Simulation summary

monoclinic HfO2 (P21/c), S on O's site next to interstitial H, on the O site with 3 Hf neighbours at a mean 2.08 Å, net spin 0 μB at charge +1 and 1 μB at charge 0 / HSE06 (remark: one charge is never the lowest (negative U); the host also self-traps holes; such values missed their lab check) / PL band width W(0 K) for hole capture by the 0 state 0.52 eV